Task: estimate the r²SCAN+rVV10 on r²SCAN geometries result for an extra Zn atom in porous organosilicate glass (SiCOH) with two methyl groups to three Si (charge state +2, E_F at midgap, averaged over the lowest-energy site of each cell) (remark: not checked against measurements; the glass is a bond-switching model).
Answer: solution energy (against bulk Zn) 3.60 eV and solution energy (against a free Zn atom) 1.92 eV

Q: What does a collision-limit estimate on ωB97M(2)//PBE0-D3(BJ) give for the gas-phase reaction Zn(tfac)2 → Zn(tfac) + tfac (tfac: trifluoroacetylacetonato) (remark: not checked against measurements)?
A: The log10 of an upper bound on the high-pressure rate constant in s⁻¹ (200 °C) is -26.2, the log10 of an upper bound on the high-pressure rate constant in s⁻¹ (300 °C) is -17.9 and the log10 of an upper bound on the high-pressure rate constant in s⁻¹ (400 °C) is -12.1.

Q: What does r²SCAN+rVV10//rev-vdW-DF2 give for N(CH3)2* + NH3* → HN(CH3)2* + NH2* on Mo(110) (remark: not checked against measurements)?
A: The reaction energy (each species adsorbed separately) is -0.08 eV.

Task: estimate the r2SCAN result for missing oxygen atom in the amorphous InGaZnO4 network (O-In3Ga1 sites, averaged) (remark: a learned potential made the glass; not checked against measurements).
Answer: energy relative to the average O site (charge +2) -0.04 eV

Q: What does r2SCAN give for monoclinic Ga2O3 (gallium(III) oxide) in C2/m, #12 (β-gallia structure, lattice parameters b < c < a, monoclinic angle 104°, compressed in the [100] direction with transverse and shear stresses relaxed)?
A: The transverse strain (along [010], at 0.8% compressive strain) is 0.2 %, the transverse strain (along [010], at 2% compressive strain) is 0.6 %, the transverse strain (along [010], at 4% compressive strain) is 1.1 %, the transverse strain (along [010], at 6% compressive strain) is 1.4 %, the transverse strain (along [010], at 8% compressive strain) is 1.5 % and the transverse strain (along [010], at 8.8% compressive strain) is 1.4 %.

Q: What does ωB97M-V/SMD//B3LYP-D4 give for the second intermediate in the aqueous cleavage of the Mo-O bond of MoO2(OH)-OMoO2OH (a cluster model of MoO3) by HF with H3O⁺ (3 further explicit waters, etchant at 1 mol/L, its parts already together, a path on which the metal first binds the new group; at this point: with the bond whole and a new group other than water on the metal)?
A: The Mo-O Wiberg bond order (bond to the leaving group) is 0.19, the intrinsic atomic orbital charge on the central Mo is 1.93 e, the intrinsic atomic orbital charge on the leaving O is -0.79 e and the Mo-F Wiberg bond order (new bond) is 0.63.

Task: estimate the r²SCAN+rVV10 result for a free-standing (101) film of 6 cation layers cut from tetragonal (P42/nmc) HfO2 (indexed on a 3.6 × 3.6 × 5.2 Å cell, bare, doped with 2 N for O and 1 O vacancy per 45 Å² cell, dopants in the middle layers) (remark: not checked against measurements; the doped film is only metastable; the k-mesh can miss a band edge).
Answer: ionisation energy (face with the higher vacuum level) 6.91 eV, ionisation energy (face with the lower vacuum level) 6.57 eV, electron affinity (face with the higher vacuum level) 2.80 eV, electron affinity (face with the lower vacuum level) 2.46 eV and calculated band gap (counting any surface states) 4.1 eV

Task: estimate the PW6B95-D3(BJ)//ωB97X-D3(BJ) result for the reactant complex of the gas-phase oxidative addition Mo(CH2CHCH2)Cp(CO) + Si2H6 → Mo(CH2CHCH2)(SiH3)2Cp(CO) (calculated as a singlet) (remark: not checked against measurements).
Answer: enthalpy at 298 K relative to the separated reactants -125.8 kJ/mol

Q: What does HSE06 (partly with r²SCAN force constants) + T-matrix and Boltzmann transport give for zinc in an interstitial position in Si (silicon) (charge state 0, 1×10²⁰ defects per cm³) (remark: the same calculation in r2SCAN missed its lab check; from a small supercell, whose images affect the defect strongly)?
A: The reduction of the lattice thermal conductivity at 300 K is 54 % and the added thermal resistivity at 300 K is 6.8 m K/kW.

Q: What does r²SCAN+rVV10 give for a C atom (in CH3; bonded to 3 H, and to Al of the surface) of reacted SiMe3(OH) (split into C2H7OSi (on Al and O) and CH3 (on Al)) on bare α-Al2O3(0001) (coverage 0.73 per nm²) (remark: other products may be lower)?
A: The shortest bond length C-H is 1.09 Å, the longest bond length C-H is 1.10 Å, the bond length C-Al (to the surface) is 1.97 Å and the height above the adsorbate-free surface's top heavy atom is 2.6 Å.

Q: What does ωB97X-D3(BJ) give for the gas-phase reaction of Pt(CH3)2(CO)2 with NH3 giving the oxidative-addition product PtH(CH3)2(NH2)(CO)2?
A: The Hirshfeld charge on the Pt in the first reactant is 0.27 e, the N-H distance (reacting bond in the second reactant) is 1.01 Å, the N-H Mayer bond order (reacting bond in the second reactant) is 1.00 and the Hirshfeld charge on the N in the second reactant is -0.33 e.

Q: What does r2SCAN give for interstitial N in CuAl2 in I4/mcm (most stable site, N next to 4 Al, N taken from NH3 with release of H2) (remark: not checked against measurements)?
A: The solution energy (without zero-point energy) is -0.47 eV and the solution energy (with zero-point energy) is -0.89 eV.

Q: What does PBEsol ΔSCF on r²SCAN+rVV10 geometries give for an N atom (bonded to 2 H and C) of gaseous (3-aminopropyl)triethoxysilane (APTES) (isolated molecule)?
A: The core-level N 1s binding energy (from the vacuum level, calibrated to one measured line) is 404.61 eV and the core-level N 1s binding-energy shift (relative to N bonded to 3 H in gaseous NH3) is -0.91 eV.

Q: What does r2SCAN give for Cu on Ni's site in amorphous Ni50Ta50 (mean over sites) (remark: not checked against measurements; a learned potential made the glass; only 2 sites gave a value)?
A: The substitution energy (against bulk Cu and bulk Ni) is 0.60 eV.

Q: What does r²SCAN + spin-orbit coupling + Boltzmann transport with a constant relaxation time give for CsK2 in P63/mmc (r2SCAN structure) (remark: the same calculation in r2SCAN missed its lab check on Hall coefficients for a constant mean free path)?
A: The ordinary weak-field Hall coefficient at 295 K (negative if electron-like) (field along a) is -9.31 ×10⁻¹⁰ m³/C, the ordinary weak-field Hall coefficient at 295 K (negative if electron-like) (field along c) is -4.78 ×10⁻¹⁰ m³/C and the ordinary weak-field Hall coefficient at 295 K (negative if electron-like) (averaged over directions) is -7.80 ×10⁻¹⁰ m³/C.

Q: What does r²SCAN on r²SCAN+rVV10 geometries give for a surface Si atom (bonded to O and 2 C, and to O of the adsorbate; 1.4 Å below the adsorbate-free surface's top heavy atom) beside reacted benzaldehyde (turned into C8H9O (with CH3 from the slab, on Si)) on TMS-functionalized α-cristobalite SiO2(101) with 2.4 O-TMS and 2.4 OH per nm² (coverage = 0.61/nm2) (remark: one of several forms of this termination; other products may be lower)?
A: The Bader charge of Si (ground state) is 3.00 e and the Bader charge of Si (with the core hole, counting its charge) is 2.61 e.

Q: What does optB88-vdW//r²SCAN+rVV10 give for the reaction InMe3 → InMe2* + Me* (InMe3 = trimethylindium) on TiN (100), bare (1.16 nm² supercell) (remark: not checked against measurements)?
A: The reaction energy (from the separated reactants to the adsorbed products, with the surface annealed) is -1.05 eV.

Task: estimate the B3LYP-D4/C-PCM result for the TS2 structure for aqueous-phase Hf–O scission of Hf(OH)3-OHf(OH)3 (a molecular model of HfO2) by the H2PO4⁻ anion (3 further explicit waters, etchant at 1 mol/L, a path on which the metal first binds the new group; at this point: H transfer).
Answer: Hf-O distance (bond to the leaving group) 2.008 Å and magnitude of the imaginary frequency 464 cm-1

Q: What does ωB97M-V/SMD//B3LYP-D4 give for OH⁻-induced Si–Si cleavage of SiH2(OH)-Si(OH)3 in water (cluster model for Si) (1 M etchant, 3 more waters treated explicitly, associative channel) (remark: this method missed its lab check)?
A: The Gibbs energy barrier at 25 °C (largest rise from the reactants or any minimum reached first) is 46.1 kJ/mol, the log10 of the Eyring rate per bond in s⁻¹ (25 °C, 1 mol/L of etchant) is 4.7 and the log10 of the second-order Eyring rate constant per bond in L mol⁻¹ s⁻¹ (25 °C, dilute limit) is 7.8.

Task: estimate the optB88-vdW//rev-vdW-DF2 result for the reaction 3 MoH2Cp2(g) + SiH3CH3(g) → Mo3Si(s) + 31/5 CpH(g) + 12/5 H2(g) (remark: this method missed its lab check, putting depositions too far uphill).
Answer: electronic reaction energy 0.26 eV, reaction free energy with each gas at 1 bar (200 °C) -3.07 eV, reaction free energy with each gas at 1 bar (300 °C) -3.76 eV and reaction free energy with each gas at 1 bar (400 °C) -4.44 eV

Q: What does r²SCAN-D4//ωB97X-D3(BJ) give for the gas-phase dissociative ionization e⁻ + HfF4(py) → HfF4 + pyridine⁺ + 2 e⁻ (py: pyridine) (remark: not checked against measurements)?
A: The thermochemical threshold energy at 0 K is 9.93 eV.

Task: estimate the CCSD(T)//ωB97X-D3(BJ) result for the gas-phase dissociative electron attachment e⁻ + AlH(OMe)2 → AlH(OMe) + OCH3⁻ (remark: not checked against measurements).
Answer: thermochemical threshold energy at 0 K 3.46 eV

Task: estimate the PBEsol result for the band of the Al-N stretch of NH2 bonded to Al (mixed with the motion of the slab's own bonds; one mode per cell) at the reacting site after the step N-H* + MoO2Cl2 → N-MoO2Cl* + HCl on AlN(10-10) with 1 ML NH2 atop surface Al and 1 ML H atop surface N (one per site) (cell area 0.9 nm²) (remark: the product may have lower forms).
Answer: mean length of the stretching bonds 1.836 Å

Q: What does PBEsol give for the step edge parallel to [1-11] between (110) terraces of MoSi2 (molybdenum disilicide) (C11b structure, unreconstructed, one layer high, from the vicinal (3 2 -1) surface with terraces 9.8 Å wide, second lowest-energy edge termination in PBEsol at midway chemical potentials, whose least coordinated atom is Si with 5 neighbours, with 1 more Si atom per period than the crystal and its terraces would have)?
A: The lowering of the step energy by relaxation (per period) is 103 meV, the number of missing neighbours per period (within 3.13 Å, beyond the terraces') is 4, the step period is 4.52 Å and the step height is 2.26 Å.

Q: What does r²SCAN ΔSCF on r²SCAN+rVV10 geometries give for a surface Ru atom (bonded to H, 6 Al and 4 Ru, and to Si of the adsorbate; 0.1 Å above the adsorbate-free surface's top heavy atom; one of 2 alike) beside reacted SiH3Cl (split into SiH (on Ru), 2 × H (on Ru) and Cl (on Al and Ru)) on clean RuAl(110) slab (coverage = 1.00/nm2) (remark: its lab check passed, but had no case like this; other products may be lower)?
A: The core-level Ru 3d5/2 binding-energy shift (relative to the substrate's own line) is 0.38 eV, the initial-state part of the Ru 3d5/2 shift (relative to the substrate's own line) is 0.27 eV and the final-state (screening) part of the Ru 3d5/2 shift (relative to the substrate's own line) is 0.11 eV.

Q: What does r²SCAN+rVV10 give for one triplet O2 molecule in P-doped silica glass (PSG, atomic P/Si = 1/8, Si32P4O74 supercell) (bottleneck site of one cell, centred 2.18 Å from the nearest atom of the original gas-free glass, encircled by 9 Si, 1 P and 10 O ring atoms, nearest contact oxygen to oxygen at 2.55 Å) (remark: not checked against measurements; the glass is a bond-switching model; the search can miss sites where the gas takes an electron or reacts)?
A: The barrier to permeation (highest point of the easiest path through the glass, relative to the free gas) is 0.53 eV, the barrier to diffusion (highest point of the easiest path through the glass, relative to the lowest site) is 0.81 eV and the zero-point correction to the barrier to permeation is 0.05 eV.

Task: estimate the CCSD(T)//ωB97X-D3(BJ) result for the reaction of MoOF4 with HCl to form MoOClF3 and HF in the gas phase (remark: the same calculation in ωB97M-V missed its lab check on transition metals' reaction enthalpies).
Answer: reaction enthalpy at 298 K 15.1 kJ/mol

Q: What does r2SCAN give for substitutional germanium on the tellurium site in paratellurite (tellurium dioxide)?
A: The Bader charge of the Ge atom (defect charge 0) is 2.45 e and the Bader charge of the Ge atom (defect charge -2) is 1.42 e.

Task: estimate the RPBE//rev-vdW-DF2 result for the reaction Ru(tmm)(CO)3(g) + 11/2 O2(g) → Ru(s) + 4 CO2(g) + 3 CO(g) + 3 H2O(g) (tmm: trimethylenemethane) (remark: this method missed its lab check, putting depositions too far uphill).
Answer: electronic reaction energy -20.54 eV, reaction free energy with each gas at 1 bar (200 °C) -22.83 eV, reaction free energy with each gas at 1 bar (300 °C) -23.31 eV and reaction free energy with each gas at 1 bar (400 °C) -23.78 eV

Q: What does rev-vdW-DF2 give for CpH adsorbed on Co/Si-terminated CoSi(100)?
A: The zero-point energy change on adsorption is 0.06 eV, the net Bader charge on the adsorbate is -0.66 e, the work function change on adsorption (one adsorbate per 1.17 nm²) is -0.56 eV and the highest harmonic wavenumber of the adsorbate is 3092 cm-1.

Task: estimate the r2SCAN result for a vacancy of Ga next to interstitial H in zinc-blende GaAs in F-43m (charge -2, atom: As with 3 Ga at 2.41 to 2.42 Å, 2.2 Å from the defect).
Answer: Bader charge of As (ground state) -0.55 e and change in the Bader charge of As (from the perfect crystal) 0.12 e

Q: What does r²SCAN+rVV10 give for a free-standing (101) film of 8 cation layers cut from polar orthorhombic (Pca21) ZrO2 (polar axis c, with 2 H2O taken up on each face per 37 Å² cell) (remark: not checked against measurements; it may have no barrier to the lower form; only metastable)?
A: The effective coordination number in cation layer 1 (counted from the polarization's positive face) is 6.3, the effective coordination number in cation layer 2 (counted from the polarization's positive face) is 6.6, the effective coordination number in cation layer 3 (counted from the polarization's positive face) is 6.6, the effective coordination number in cation layer 4 (counted from the polarization's positive face) is 6.5, the effective coordination number in cation layer 5 (counted from the polarization's positive face) is 6.5 and the effective coordination number in cation layer 6 (counted from the polarization's positive face) is 6.5.